crystal; symmetry; functional; result
In3Ga8Al3; Immm, orthorhombic; r2SCAN; theoretical Eg 0.00 eV
SrRuPF; P4/nmm; r2SCAN; "real part of the dielectric function at 633 nm 13; imaginary dielectric function ε2(633 nm) 13"
TaCl5 (tantalum pentachloride); C2/m, monoclinic; r2SCAN+rVV10; first-neighbor distance r(Ta–Cl) 2.26 Å
BaSn3Te4; Cmmm, orthorhombic; HSE06; "theoretical direct band gap 0.68 eV; theoretical band gap including spin-orbit coupling 0.39 eV; theoretical minimum direct band gap with spin-orbit coupling 0.44 eV"
Sr5Cu2N4; P4/ncc, tetragonal; r2SCAN shifted to the HSE06 gap; "theoretical onset–gap separation (E_onset − E_gap) 0.04 eV; threshold energy for direct absorption of 10 per micrometer 1.18 eV; direct absorption coefficient at 589 nm 5.7 per μm; ideal PCE at 0.5 μm absorber thickness (direct transitions only) 24.3 %"
HfPd14Al; P4/mmm, tetragonal; r2SCAN; "first-neighbor distance r(Pd–Al) 2.73 Å; minimum Pd–Pd interatomic distance 2.74 Å; first-neighbor distance r(Hf–Pd) 2.75 Å"
SmCoSi3; I4mm, tetragonal; r2SCAN; E_form -0.63 eV atom⁻¹
Sr3Sc2(SeO3)6; R-3c, rhombohedral; r2SCAN; "Vzz(Sr) 4.82 ×10²¹ V/m²; asymmetry parameter of the electric field gradient at Sr 0.66; magnitude of the Sr quadrupole coupling constant 35.6 MHz; highest-frequency Sr NQR line 5.71 MHz; Vzz(Se) -36.1 ×10²¹ V/m²; asymmetry parameter of the electric field gradient at Se 0.16"